{"formula": "sapphire (Al2O3)", "case": "interstitial Cu adjacent to a C dopant on an O site, in its lowest form at each charge", "xc": "DD-r²SCAN", "remark": "the spin is unsure; the supercell may bias an open shell's anisotropy; not checked against measurements", "lowest principal value of the force dipole tensor at defect charge q = +1, Fermi level at the top of the valence band (positive when it dilates the crystal) [eV]": 14.8, "intermediate principal component of the defect elastic dipole in charge state +1, Fermi energy at the valence-band maximum, positive for a defect that expands the host [eV]": 17.0, "highest principal component of the elastic dipole tensor, P_max (charge state +1, Fermi level at the valence band maximum, positive for expansion of the host) [eV]": 42.9}
{"formula": "cubic Sc2O3", "sg": "Ia-3", "case": "interstitial K, in the lowest form on its migration path", "xc": "GGA-PBEsol", "remark": "a rival form or path lies close; not checked against measurements", "lowest principal value of the force dipole tensor at defect charge q = +1, Fermi level at the top of the valence band (positive when it dilates the crystal) [eV]": 18.0, "intermediate principal component of the defect elastic dipole in charge state +1, Fermi energy at the valence-band maximum, positive for a defect that expands the host [eV]": 18.0, "highest principal component of the elastic dipole tensor, P_max (charge state +1, Fermi level at the valence band maximum, positive for expansion of the host) [eV]": 18.3}
{"formula": "ordered Hf0.5Zr0.5O2", "sg": "Pc, no. 7", "case": "W dopant on a Hf site adjacent to a Mg dopant on a Hf site, an ordered alloy, in its lowest form at each charge", "xc": "r²SCAN", "remark": "the supercell may bias an open shell's anisotropy; not checked against measurements", "lowest principal value of the force dipole tensor at defect charge q = -1, Fermi level at the top of the valence band (positive when it dilates the crystal) [eV]": -6.1, "intermediate principal component of the defect elastic dipole in charge state -1, Fermi energy at the valence-band maximum, positive for a defect that expands the host [eV]": -3.6, "highest principal component of the elastic dipole tensor, P_max (charge state -1, Fermi level at the valence band maximum, positive for expansion of the host) [eV]": -0.5}
{"formula": "o-HfO2", "sg": "Pca21, no. 29", "case": "Y dopant on a Hf site adjacent to a F dopant on an O site, in its lowest form at each charge", "xc": "r²SCAN", "remark": "the supercell may bias an open shell's anisotropy; not checked against measurements", "lowest principal value of the force dipole tensor at defect charge q = +1, Fermi level at the top of the valence band (positive when it dilates the crystal) [eV]": 6.7, "intermediate principal component of the defect elastic dipole in charge state +1, Fermi energy at the valence-band maximum, positive for a defect that expands the host [eV]": 9.0, "highest principal component of the elastic dipole tensor, P_max (charge state +1, Fermi level at the valence band maximum, positive for expansion of the host) [eV]": 15.4}
{"formula": "HfSiO4", "sg": "I41/amd, no. 141", "case": "N dopant on an O site adjacent to a F dopant on an O site, in its lowest form at each charge", "xc": "HSE", "remark": "the pair may not be bound; not checked against measurements", "lowest principal value of the force dipole tensor at defect charge q = +2, Fermi level at the top of the valence band (positive when it dilates the crystal) [eV]": -0.4, "intermediate principal component of the defect elastic dipole in charge state +2, Fermi energy at the valence-band maximum, positive for a defect that expands the host [eV]": 6.5, "highest principal component of the elastic dipole tensor, P_max (charge state +2, Fermi level at the valence band maximum, positive for expansion of the host) [eV]": 13.0}
{"formula": "4H-SiC", "sg": "P63mc", "case": "As on Si's site next to S on C's site, in its lowest form at each charge", "xc": "HSE", "remark": "not checked against measurements", "lowest principal value of the force dipole tensor at defect charge q = +1, Fermi level at the top of the valence band (positive when it dilates the crystal) [eV]": 20.4, "intermediate principal component of the defect elastic dipole in charge state +1, Fermi energy at the valence-band maximum, positive for a defect that expands the host [eV]": 20.4, "highest principal component of the elastic dipole tensor, P_max (charge state +1, Fermi level at the valence band maximum, positive for expansion of the host) [eV]": 22.0}
{"formula": "periclase (MgO)", "case": "Ga dopant on a Mg site adjacent to a Ga dopant on a Mg site, in its lowest form at each charge", "xc": "r²SCAN", "remark": "the pair may not be bound; not checked against measurements", "lowest principal value of the force dipole tensor at defect charge q = +2, Fermi level at the top of the valence band (positive when it dilates the crystal) [eV]": 0.4, "intermediate principal component of the defect elastic dipole in charge state +2, Fermi energy at the valence-band maximum, positive for a defect that expands the host [eV]": 0.6, "highest principal component of the elastic dipole tensor, P_max (charge state +2, Fermi level at the valence band maximum, positive for expansion of the host) [eV]": 1.2}
{"formula": "diamond (C)", "case": "substitutional S adjacent to substitutional Al, in its lowest form at each charge", "xc": "DD-r²SCAN", "lowest principal value of the force dipole tensor at defect charge q = +1, Fermi level at the top of the valence band (positive when it dilates the crystal) [eV]": 34.4, "intermediate principal component of the defect elastic dipole in charge state +1, Fermi energy at the valence-band maximum, positive for a defect that expands the host [eV]": 56.0, "highest principal component of the elastic dipole tensor, P_max (charge state +1, Fermi level at the valence band maximum, positive for expansion of the host) [eV]": 56.0}
{"formula": "beta-Ga2O3", "case": "Si dopant on a Ga site adjacent to a Li dopant on a Ga site, in its lowest form at each charge", "xc": "HSE", "remark": "the supercell may bias an open shell's anisotropy; not checked against measurements", "minimum principal component of the elastic dipole tensor for q = 0 (positive = expansive) [eV]": -6.7, "intermediate eigenvalue of the elastic dipole tensor in charge state 0 (positive for lattice expansion) [eV]": -3.3, "P_1 in the 0 charge state (elastic dipole principal values ordered P_1 ≥ P_2 ≥ P_3, positive for dilatation of the crystal) [eV]": -0.5}
{"formula": "bixbyite Y2O3", "case": "interstitial Ni, in the lowest form on its migration path", "xc": "HSE", "remark": "not checked against measurements", "minimum principal component of the elastic dipole tensor for q = 0 (positive = expansive) [eV]": 8.4, "intermediate eigenvalue of the elastic dipole tensor in charge state 0 (positive for lattice expansion) [eV]": 11.4, "P_1 in the 0 charge state (elastic dipole principal values ordered P_1 ≥ P_2 ≥ P_3, positive for dilatation of the crystal) [eV]": 12.3}
{"formula": "wurtzite ZnO", "case": "Si dopant on a Zn site adjacent to a Na dopant on a Zn site, in its lowest form at each charge", "xc": "HSE", "remark": "not checked against measurements", "lowest principal value of the force dipole tensor at defect charge q = +1, Fermi level at the top of the valence band (positive when it dilates the crystal) [eV]": 1.1, "intermediate principal component of the defect elastic dipole in charge state +1, Fermi energy at the valence-band maximum, positive for a defect that expands the host [eV]": 2.9, "highest principal component of the elastic dipole tensor, P_max (charge state +1, Fermi level at the valence band maximum, positive for expansion of the host) [eV]": 5.1}
{"formula": "hexagonal GaN", "case": "Ga self-interstitial adjacent to a Ca dopant on a Ga site, in its lowest form at each charge", "xc": "DD-r²SCAN", "remark": "not checked against measurements", "lowest principal value of the force dipole tensor at defect charge q = +2, Fermi level at the top of the valence band (positive when it dilates the crystal) [eV]": 25.2, "intermediate principal component of the defect elastic dipole in charge state +2, Fermi energy at the valence-band maximum, positive for a defect that expands the host [eV]": 27.4, "highest principal component of the elastic dipole tensor, P_max (charge state +2, Fermi level at the valence band maximum, positive for expansion of the host) [eV]": 29.1}